{"compound": "Pt2Si", "space_group": "I4/mmm", "system": "In substituting for Si, 1 in 8", "method": "PBE", "density of states N(E) averaged over approximately EF ± 0.4 eV [states/eV per atom]": 0.294}
{"compound": "GaAl3", "space_group": "Cmmm, no. 65", "system": "mercury on the aluminum site (next to 8 Al and 4 Ga), on 1 of 24 sublattice sites", "method": "optB88-vdW", "density of states N(E) averaged over approximately EF ± 0.4 eV [states/eV per atom]": 0.393}
{"compound": "Ta3VW2N6", "space_group": "Pmm2, no. 25", "method": "vdW-DF-cx", "density of states N(E) averaged over approximately EF ± 0.4 eV [states/eV per atom]": 0.349}
{"compound": "Fe2CoNi", "space_group": "P4/mmm", "system": "Li substituting for Ni, 25% Li", "method": "PBE", "density of states N(E) averaged over approximately EF ± 0.4 eV [states/eV per atom]": 0.990, "spin polarization near the Fermi level [%]": -64.99, "total spin magnetic moment of the cell [Bohr magnetons]": 29.96, "maximum site-projected spin moment [Bohr magnetons]": 2.644}
{"compound": "C2As2Te", "space_group": "P-3m1, no. 164", "system": "neutral carbon-site vacancy, simulation box of 35 atoms", "method": "rSCAN", "density of states N(E) averaged over approximately EF ± 0.4 eV [states/eV per atom]": 0.214}
{"compound": "MoVS4", "space_group": "P-3m1", "system": "Br substituting for S (site 4 of 4), 4.17% Br", "method": "r2SCAN+D3(BJ)", "density of states N(E) averaged over approximately EF ± 0.4 eV [states/eV per atom]": 0.235, "spin polarization near the Fermi level [%]": -24.44, "total spin magnetic moment of the cell [Bohr magnetons]": 5.073, "maximum site-projected spin moment [Bohr magnetons]": 0.832}
{"compound": "Ag5CuSn2", "space_group": "Pmm2, no. 25", "system": "germanium on the tin site (site 1 of 2), dopant: Ge, 25%", "method": "PBEsol+D3(BJ)", "remark": "doubtful", "density of states N(E) averaged over approximately EF ± 0.4 eV [states/eV per atom]": 0.250}
{"compound": "Cu4ZrPd3", "space_group": "Im-3m, no. 229", "method": "r2SCAN", "density of states N(E) averaged over approximately EF ± 0.4 eV [states/eV per atom]": 0.402}
{"compound": "tetragonal rutile vanadium dioxide", "method": "vdW-DF-C09", "density of states N(E) averaged over approximately EF ± 0.4 eV [states/eV per atom]": 0.549, "spin polarization near the Fermi level [%]": 80.59, "maximum site-projected spin moment [Bohr magnetons]": 1.013}
{"compound": "Si2CGe", "space_group": "P3m1, no. 156", "system": "phosphorus on the germanium site, on 1 of 9 sublattice sites", "method": "LAK", "density of states N(E) averaged over approximately EF ± 0.4 eV [states/eV per atom]": 0.172}
{"compound": "Li3TlTe3", "space_group": "Pm-3m, no. 221", "method": "PBEsol", "density of states N(E) averaged over approximately EF ± 0.4 eV [states/eV per atom]": 0.409}
{"compound": "HfWCN", "space_group": "P3m1, no. 156", "method": "PBE", "density of states N(E) averaged over approximately EF ± 0.4 eV [states/eV per atom]": 0.388}
{"compound": "Ba2FeNbO6 (barium iron niobate)", "space_group": "P4/mmm, no. 123", "method": "PBE", "density of states N(E) averaged over approximately EF ± 0.4 eV [states/eV per atom]": 0.219, "spin polarization near the Fermi level [%]": -38.16, "maximum site-projected spin moment [Bohr magnetons]": 3.314}
{"compound": "MoSi2C3", "space_group": "P3m1, no. 156", "system": "antimony on the silicon site (site 1 of 2), dopant: Sb, 25%", "method": "rSCAN", "density of states N(E) averaged over approximately EF ± 0.4 eV [states/eV per atom]": 0.393}
{"compound": "Rb2PdAgF6", "space_group": "I4/mmm, no. 139", "system": "neutral fluorine-site vacancy, simulation box of 30 atoms", "method": "PBEsol", "density of states N(E) averaged over approximately EF ± 0.4 eV [states/eV per atom]": 0.219}
{"compound": "MoSi3C4", "space_group": "P3m1", "system": "neutral C vacancy (site 3 of 4), 32-atom cell", "method": "GFN1-xTB (tight binding)", "density of states N(E) averaged over approximately EF ± 0.4 eV [states/eV per atom]": 0.360}
{"compound": "(100) IrPtGe2 surface", "space_group": "Pmn21, no. 31", "system": "3.7-Å-thick slab", "method": "PBE", "density of states N(E) averaged over approximately EF ± 0.4 eV [states/eV per atom]": 0.646}
{"compound": "Bi2Se", "space_group": "P-3m1, no. 164", "system": "neutral selenium-site vacancy (6-fold site), simulation box of 36 atoms", "method": "AM05", "remark": "doubtful", "density of states N(E) averaged over approximately EF ± 0.4 eV [states/eV per atom]": 0.413}
{"compound": "hexagonal copper(II) sulfide", "method": "PBEsol", "density of states N(E) averaged over approximately EF ± 0.4 eV [states/eV per atom]": 0.303}
{"compound": "Pt2Ni2SiGe3", "space_group": "Pm", "system": "Pb substituting for Pt (next to 5 Ge, 4 Ni and 1 Si), 1 in 8", "method": "r2SCAN", "density of states N(E) averaged over approximately EF ± 0.4 eV [states/eV per atom]": 0.377}
{"compound": "Zr2CN", "space_group": "R-3m, no. 166", "method": "r2SCAN", "density of states N(E) averaged over approximately EF ± 0.4 eV [states/eV per atom]": 0.241}
{"compound": "ZrTiN2", "space_group": "R-3m, no. 166", "system": "neutral oxygen interstitial, simulation box of 32 atoms", "method": "LDA", "density of states N(E) averaged over approximately EF ± 0.4 eV [states/eV per atom]": 0.321}
{"compound": "K6CSe", "space_group": "C2/m, no. 12", "method": "PBEsol", "density of states N(E) averaged over approximately EF ± 0.4 eV [states/eV per atom]": 0.630}
{"compound": "WSiC2", "space_group": "P3m1, no. 156", "system": "ε_biaxial = -0.5%, strain plane (0001) in the ordered-cell basis", "method": "PBEsol", "density of states N(E) averaged over approximately EF ± 0.4 eV [states/eV per atom]": 0.337}
{"compound": "NbMoB4", "space_group": "P6/mmm, no. 191", "system": "neutral niobium-site vacancy, simulation box of 24 atoms", "method": "PBEsol", "density of states N(E) averaged over approximately EF ± 0.4 eV [states/eV per atom]": 0.361}
{"compound": "Pt5NiGe3Si", "space_group": "Amm2", "method": "PBE", "density of states N(E) averaged over approximately EF ± 0.4 eV [states/eV per atom]": 0.405}
{"compound": "BaCuO2 (barium cuprate)", "space_group": "Cmcm, no. 63", "system": "nitrogen on the oxygen site (6-fold site), dopant: N, 12.5%", "method": "r2SCAN", "density of states N(E) averaged over approximately EF ± 0.4 eV [states/eV per atom]": 0.294}
{"compound": "hexagonal WC", "space_group": "P-6m2", "system": "B substituting for C, under -3% of biaxial strain in the (0001) plane, 1 in 18", "method": "PBE", "density of states N(E) averaged over approximately EF ± 0.4 eV [states/eV per atom]": 0.189}
{"compound": "rock-salt hafnium nitride", "system": "neutral nitrogen self-interstitial, simulation box of 32 atoms", "method": "rVV10", "density of states N(E) averaged over approximately EF ± 0.4 eV [states/eV per atom]": 0.281}
{"compound": "CoNi3Si4", "space_group": "Pm, no. 6", "system": "neutral antisite silicon on the nickel sublattice (site 3 of 3), simulation box of 32 atoms", "method": "PBEsol", "density of states N(E) averaged over approximately EF ± 0.4 eV [states/eV per atom]": 0.319}
{"compound": "rock-salt GeC", "space_group": "Fm-3m", "system": "N substituting for C, 1 in 16", "method": "PBEsol", "density of states N(E) averaged over approximately EF ± 0.4 eV [states/eV per atom]": 0.318}
{"compound": "MgPdPt2N3F3", "space_group": "Pm, no. 6", "method": "r2SCAN", "density of states N(E) averaged over approximately EF ± 0.4 eV [states/eV per atom]": 0.337}